Within DFT (r2SCAN), CaNiIr2Ga4 [R-3m, no. 166] is found to have a computed band gap of 0.00 eV.
InGeTe3 [P2_1/m, no. 11] was studied in r²SCAN+rVV10, where its plasma frequency ω_p equals 2.25 eV, its root-mean-square Fermi velocity equals 4.53 ×10⁵ m/s, its λ × ρ_0 equals 50.4 ×10⁻¹⁶ Ω m², its minimum plasma frequency equals 1.53 eV, its maximum plasma energy ħω_p equals 2.92 eV and its ρλ product along the best axis equals 37.6 ×10⁻¹⁶ Ω m².
ordered Ba0.5Ca0.5O [Pnma, no. 62] was studied in DFT (r2SCAN), where its C44 equals 25.4 GPa, its C55 equals 43.9 GPa and its C66 equals 31.0 GPa.
Within DFT (r2SCAN), GdCuPb [P63/mmc] is found to have a worst-axis ρ_0λ of 70.9 ×10⁻¹⁶ Ω m².
Within r²SCAN+rVV10, ordered Sr2Sb0.5As0.5 [P4/mmm, no. 123] is found to have an interband imaginary permittivity ε″ at 3 eV of 6.4 and an interband imaginary permittivity ε″ at 5 eV of 5.3.
PbY2I2 [R-3m, no. 166] was studied in r²SCAN+rVV10, where its E(VB) − E(VB−1) equals 0.00 eV.
Within DFT (r2SCAN), NaPbN [P-1, no. 2] is found to have a shortest N–N bond length of 1.18 angstrom, a Na–N nearest-neighbor distance of 2.48 angstrom and a shortest Pb–Pb bond length of 3.14 angstrom.
Within r²SCAN+rVV10, C10H12AgF4N2NbO3 [Cmme] is found to have a mean F Bader volume of 16.4 Å³.
MnCm6Si2S14 [P3, no. 143] was studied in hybrid DFT (HSE06), where its computed band gap equals 2.57 eV.
Within DFT (r2SCAN), ScHf3 [Pmmn, no. 59] is found to have a perceptual lightness L* of 79, a colour parameter a* of -6, a CIELAB b* of 1 and a C* value in CIELAB color space of 6.
Within DFT (r2SCAN), Ca2(O2)F2 [C2/m, no. 12] is found to have a bulk modulus of 92 GPa.
Within DFT (r2SCAN), CsNS2O4F2 [P2_1/c, no. 14] is found to have a V_zz at the Cs nucleus of -2.94 ×10²¹ V/m², a Cs quadrupolar asymmetry parameter η_Q of 0.69, an unsigned quadrupole coupling constant (QCC) of Cs of 0.244 MHz, a highest nuclear quadrupole resonance frequency of cesium of 0.050 MHz, a V_zz at the N nucleus of 9.09 ×10²¹ V/m² and a N quadrupolar asymmetry parameter η_Q of 0.59.
Within DFT (r2SCAN), Tl2Ag2HgF6 [C2/m, no. 12] is found to have a ΔE_f of -1.53 eV/atom.
Within DFT (r2SCAN), BaAgAl6 [P4/mmm, no. 123] is found to have a mean imaginary part of the interband dielectric function from 800 to 2500 nm of 28.
Within DFT (r2SCAN), Zr4Mo3 [P6/mmm] is found to have a zirconium 4d density of states at the Fermi energy per eV per zirconium atom of 0.87 and a molybdenum 4d density of states at the Fermi energy per eV per molybdenum atom of 0.74.
Within DFT (r2SCAN), PuCoSn [P-62m, no. 189] is found to have a plutonium 6d density of states at the Fermi energy per eV per plutonium atom of 0.32, a plutonium 5f density of states at the Fermi energy per eV per plutonium atom of 1.92, a cobalt 3d density of states at the Fermi energy per eV per cobalt atom of 0.92, a tin 5s density of states at the Fermi energy per eV per tin atom of 0.013 and a tin 5p density of states at the Fermi energy per eV per tin atom of 0.28.
Na2Co(AsO4)(CO3) [P21/m] was studied in r²SCAN+U, where its E(VB) − E(VB−1) equals 0.02 eV.
ZnMnSnS4 [Imma, no. 74] was studied in DFT (r2SCAN), where its ΔE_f equals -0.77 eV/atom.
NiSn4 [Ccce] was studied in DFT (r2SCAN), where its N(E_F) equals 0.44 per eV per atom.
Ca4TbO(BO3)3 [Cm, no. 8] was studied in r²SCAN shifted to the HSE06 gap, where its RI at 589 nm (19° from the c axis) equals 1.71, its real part of the refractive index for E ∥ b at 589 nm equals 1.73 and its refractive index at 589 nm in a direction 30° from the a axis equals 1.74.
Within r²SCAN+U+rVV10, AgCoF6 [P-1, no. 2] is found to have a mean Ag Bader volume of 13.1 Å³, a mean Co Bader volume of 7.3 Å³ and a mean F Bader volume of 13.3 Å³.
Within DFT (r2SCAN), ordered Ba0.5Sr0.5Sn2 [P2/m, no. 10] is found to have an interband imaginary permittivity ε″ at 0.5 eV of 14, an interband imaginary permittivity ε″ at 0.75 eV of 10, an interband imaginary permittivity ε″ at 1 eV of 10, an interband imaginary permittivity ε″ at 1.25 eV of 10, an interband imaginary permittivity ε″ at 1.5 eV of 13 and an interband imaginary permittivity ε″ at 2 eV of 20.
Ra2UO4 [Pbam, no. 55] was studied in r²SCAN+U, where its electron effective mass m_e* along the c direction equals 0.31 m_0, its electron m* (∥ b) equals 0.68 m_0 and its electron effective mass along [100] equals 0.79 m_0.
Tl3SiTe3 [P-1] was studied in r²SCAN+rVV10, where its mean Tl Bader volume equals 31.8 Å³, its mean Si Bader volume equals 15.5 Å³ and its mean Te Bader volume equals 40.8 Å³.